DFT results

Np3Se5 (space group Pnma, orthorhombic), Np-237 Moessbauer spectrometry / r2SCAN / average isomer shift relative to NpAl2: 20 mm/s
C10H14O5 (space group P-1, triclinic) / r2SCAN+rVV10 / ratio of bulk modulus to shear modulus: 2.08 / compressional wave velocity: 4.03 km s⁻¹ / transverse sound velocity: 2.18 km s⁻¹ / average speed of sound: 2.43 km s⁻¹ / Debye characteristic temperature: 355 K / κ_L,min: 1.1 W/mK
YbPS3 (space group P21/c, monoclinic) / r2SCAN / principal EFG component V_zz at the P site: -1.04 ×10²¹ V/m² / P quadrupolar asymmetry parameter η_Q: 0.75
Ca3SrSi2 (space group Pmc21, orthorhombic) / r2SCAN shifted to the HSE06 gap / calculated excess of the optical onset over the energy gap: 0.14 eV / E_onset (direct absorption, α = 10/μm): 1.69 eV / direct absorption coefficient at 589 nm: 50 per μm / ideal solar cell efficiency for a 0.5 μm thick absorber with direct absorption only: 23.9 %